First-principles data

Q: What does AM05 give for ZnMoN2 [P63/mmc]?
A: The calculated smallest valence-to-conduction band gap at the same k-point is 1.550 eV.

Q: What does PBEsol give for CuCNS [P63mc]?
A: The formation energy from the elements is 0.16 eV/atom.

Q: What does PBEsol give for Sc3ZnC [P63/m] (lattice parameters set to Sc3ZnO values)?
A: The calculated band gap is 0.00 eV.

Task: estimate the HLE17 result for Ca2MnI6 [P-31m].
Answer: total magnetic moment per atom 0.56 μ_B/atom

Task: estimate the SCAN result for Hf2InN [R-3m].
Answer: N(E) within ~0.2 eV of EF 0.356 states/eV per atom and mean Fermi speed 4.967 10⁵ m/s

Task: estimate the rMS-RPBEl result for NbW4VC6 [P-6m2].
Answer: N(E) within ~0.4 eV of EF 0.423 states/eV per atom

Q: What does PBEsol give for Y2RhAgAl4 [Amm2]?
A: The V/N is 18.8 Å³ per atom.

Q: What does TM give for antimony pentasulfide [Fdd2] (remark: doubtful: it relaxed to a cell whose proportions differ from the given one's by over 8%)?
A: The formation energy from the elements is -0.15 eV/atom.

Q: What does rev-vdW-DF2 give for Pb4GeCSn2 [R3m]?
A: The calculated band gap is 0.00 eV.

Q: What does MS0 give for Sc2NiTl [P4/mmm]?
A: The N(E) within ~0.2 eV of EF is 0.527 states/eV per atom and the mean Fermi speed is 5.312 10⁵ m/s.

Q: What does HSE06 give for CsCu2VS4 [Ama2]?
A: The theoretical density is 3.637 g cm⁻³, the average nearest-neighbor distance ⟨dNN⟩ is 2.371 Å, the a-axis length is 7.631 Å, the cell length b is 19.23 Å, the cell length c is 5.464 Å and the mean bond length at the Cs site for 19-fold coordination is 4.065 Å.

Q: What does r2SCAN+D3(BJ)+SOC give for Mg5S3SeTe [Imm2] (+2.25% shear strain between [100] and [010])?
A: The strain energy is 0.475 meV/atom and the shear stress is 0.271 GPa.